When sulfur-site chlorine (site 2 of 3) in Hf<sub>3</sub>Sn<sub>2</sub>S<sub>3</sub>Se<sub>7</sub> in P3m1, no. 156 (1 of 9 replaced) is calculated with PET-OMat-S (machine-learned potential) (remark: doubtful: it includes the strain energy of another functional's geometry), the substitution energy is -0.24 eV.
When phosphorus-site antimony (next to 4 N) in P<sub>4</sub>N<sub>6</sub>O in Pnnm, no. 58 (1 of 16 replaced) is calculated with DFT (LDA) (remark: doubtful: it includes the strain energy of another functional's geometry), the substitution energy is 4.56 eV.
We ran DFT-HSE06 on aluminum-site cadmium (next to 4 As) in GaAl<sub>3</sub>PAs<sub>3</sub> in Amm2, no. 38 (1 of 18 replaced) (remark: doubtful: it includes the strain energy of another functional's geometry) and found that its substitution energy is 2.25 eV.
When platinum-site aluminum in fluorite-type PtSn<sub>2</sub> (1 of 8 replaced) is calculated with DFT-HSE06 (remark: doubtful: it includes the strain energy of another functional's geometry), the substitution energy is 2.43 eV.
When copper-site cadmium (site 2 of 2) in Rb<sub>2</sub>Cu<sub>2</sub>TiTe<sub>4</sub> in C222, no. 21 (1 of 8 replaced) is calculated with DFT-PBEsol, the substitution energy is 0.56 eV.
When titanium-site scandium in Ti<sub>3</sub>Sn in Pm-3m, no. 221 (1 of 24 replaced) is calculated with DFT-PBEsol, the substitution energy is -0.04 eV.
When W substituting for Nb (site 2 of 2) in PtTiNb2S8 in P3m1 (1 in 8) is calculated with DFT-r2SCAN (remark: doubtful: it includes the strain energy of another functional's geometry), the substitution energy is 1.91 eV.
We ran DFT-HSE06 on lead-site nickel in rock salt PbTe in Fm-3m, no. 225 (1 of 16 replaced) and found that its substitution energy is 1.06 eV.